First-principles data

Within hybrid DFT (HSE06), the monoclinic MnSb2S4 (10-2) surface in C2/m (terminated by S over S, S and Sb, from the bulk band edges) is found to have an ionization potential (IP) of 5.8 eV.

Within DFT (r2SCAN), the (0001) surface of CrN in P-6m2 (ending in half a plane of N over Cr) is found to have a surface energy of 2.5 J m⁻².